First-principles data

With DFT-r2SCAN, we obtain for MgAu₂ZnAl intermetallic (space group P3m1, trigonal) a reflectance (λ = 450 nm) of 58 %, a reflectance (λ = 550 nm) of 54 %, a reflectance (λ = 633 nm) of 50 % and a reflectance (λ = 650 nm) of 49 %.